C40 TaGe2(0001) slab, 11.3 Å film | r²SCAN | electronic density of states near the Fermi level (within about 0.2 eV) 0.647 states/eV per atom
WTiGe2Si2 (space group C2) | r²SCAN | unit-cell parameter a 4.758 Å | lattice parameter b 8.590 Å | c-axis lattice parameter 4.906 Å | calculated density 8.189 g cm⁻³ | mean NN distance 2.533 Å | average distance from W to its 14 nearest neighbors 2.878 Å
CuCo(001) slab (space group P2/m), 6.1 Å film | r²SCAN | electronic density of states near the Fermi level (within about 0.2 eV) 0.555 states/eV per atom | electron spin polarization in an energy window around E_F -48.18 % | largest atomic spin magnetic moment 1.935 Bohr magnetons
WZrHfN3 (space group Imm2) | PBE | volume 11.4 Å³/atom
CuAuPtCo (space group Pmm2) | EAM (force field) | G_Hill 52.60 GPa | polycrystalline Young's modulus (Hill) 144.2 GPa | Hill-averaged Poisson ratio 0.371 | longitudinal sound speed in the polycrystalline material 4.021 km s⁻¹ | transverse elastic wave velocity in the polycrystal 1.819 km s⁻¹ | Debye temperature (elastic) 256.9 K
oP10-FeB4(010) slab, 5.3 Å film | PBEsol | surface energy σ 4.04 J/m2
ordered HfMo0.5W0.5Fe4 (space group P3m1) | PBEsol (remark: doubtful) | electronic density of states near the Fermi level (within about 0.4 eV) 1.268 states/eV per atom | electron spin polarization in an energy window around E_F 2.37 % | largest atomic spin magnetic moment 1.143 Bohr magnetons | ΔH_mix relative to HfWFe4 (P63mc) and HfMoFe4 (P63mc) -0.295 meV atom⁻¹
ordered SnS1.5Se0.5 (space group Pmc21) | PBE+D3(BJ) | volume 23.4 Å³/atom
AgHf2 (space group I4/mmm) | r²SCAN (remark: doubtful: it includes the strain energy of another functional's geometry) | formation energy per atom -0.11 eV/atom
Ti2WNbO8 (space group Cm) | PBEsol (remark: doubtful: the cell isn't fully relaxed) | formation energy per atom -2.66 eV/atom
Nb2TaN3 (space group P-6m2), Bi atom occupying a Nb lattice site, under +1.5% of biaxial strain in the (0001) plane, 1 in 8 | PET-MAD-S 1.6 (machine-learned potential) | substitution energy 6.38 eV
Sn2GeSi (space group P3m1), neutral Ge interstitial, 32-atom cell, from the pure elements | PET-OMAD-S (machine-learned potential) | formation energy E_f 1.34 eV
GeSi2O6 (space group C2), Bi substituting for Ge, 1 in 4 | PBE | total spin magnetic moment of the cell 1 Bohr magnetons | largest atomic spin magnetic moment 0.156 Bohr magnetons
paramelaconite (Cu4O3), neutral Cu-site vacancy (2-fold site), 28-atom cell | r²SCAN | electronic density of states near the Fermi level (within about 0.4 eV) 0.325 states/eV per atom | electron spin polarization in an energy window around E_F 17.16 % | largest atomic spin magnetic moment 0.570 Bohr magnetons
ordered CdSe0.25S0.75 (space group Pm-3m) | WC | calculated E_g 0.00 eV
CuCo3WTa (space group R3m), neutral Ta-site vacancy, 24-atom cell | PBE | electronic density of states near the Fermi level (within about 0.4 eV) 1.245 states/eV per atom
BaSrF4 (space group P4/mmm) | PBE+D3 | largest normal-mode wavenumber at the simulation cell's Brillouin-zone center 338.2 cm^-1
TiSnS4 (space group P2/m), sheet, 2 layers | RPBE (remark: doubtful) | electronic density of states near the Fermi level (within about 0.2 eV) 0.118 states/eV per atom
PbPd2Y2(100) slab (space group P4/mbm), 7.7 Å film | r²SCAN | workfunction 3.18 eV
TiGeCSi (space group P3m1), neutral C-site vacancy, 36-atom cell | PBEsol | electronic density of states near the Fermi level (within about 0.4 eV) 0.281 states/eV per atom
ordered TaAs0.5P0.5(010) slab (space group Imm2), 6.8 Å film | PBEsol (remark: doubtful: it includes the strain energy of another functional's geometry) | surface energy σ 2.71 J/m2
GaAlO3 (space group R3c), (11-20) surface, 9.8 Å film | PET-OMat-S (machine-learned potential) | surface energy σ 1.55 J/m2
AlCo(10-10) slab (space group R-3m), 5.4 Å film | PBEsol | net magnetic moment μ 0.39 Bohr magnetons per atom
1T-HfS2 (space group P-3m1), 2D sheet, 2 layers | LAK | CBM depth below vacuum 4.99 eV
InZr2C MAX phase (space group P63/mmc), Cl atom occupying a C lattice site, 1 in 8 | PBE | electronic density of states near the Fermi level (within about 0.4 eV) 0.375 states/eV per atom
InAlO3 (space group R3c), (11-20) surface, 10.3 Å film | PBEsol | surface energy σ 1.43 J/m2
NbP (space group I41md), (110) surface, 7.0 Å film | PBE | workfunction 3.90 eV
ZrZn4P2As2 (space group P4/mmm), Te atom occupying an As lattice site (4-fold site), 12.5% Te | PBE | electronic density of states near the Fermi level (within about 0.4 eV) 0.179 states/eV per atom
NbWS4 (space group Pmma), neutral W-on-Nb antisite, 24-atom cell | GFN1-xTB (tight binding) | electronic density of states near the Fermi level (within about 0.4 eV) 0.482 states/eV per atom
t-ZrO2(100) slab, 16.3 Å film | revTPSS | IP 5.64 eV
Al7CuCa2 (space group Cmm2), Zn atom occupying an Al lattice site (site 5 of 5), 1 in 21 | PBEsol | unit-cell parameter a 5.822 Å | lattice parameter b 5.822 Å | c-axis lattice parameter 11.42 Å | average distance from the impurity site to the 5 nearest atoms 2.585 Å | atomic volume change ΔΩ/Ω_0 -0.730 %
Pt2IrPd3Ge3 (space group Pm) | vdW-DF-C09 | electronic density of states near the Fermi level (within about 0.4 eV) 0.376 states/eV per atom | ΔH_mix relative to PdPtGe (Pm) and PdIrGe (Pm) 15.26 meV atom⁻¹